Calculations on the Hg₀.₃₇₅Zn₀.₆₂₅S₀.₆₂₅Se₀.₃₇₅–CdMgS (37.5% Cd) heterointerface, pseudomorphic on ZnSe(001) with HSE06 with spin–orbit coupling yield an electron barrier from the first layer into the second of 0.821 eV, a hole barrier from the first layer into the second of 0.991 eV, a calculated first layer's gap of 1.563 eV and a calculated second layer's gap of 3.375 eV.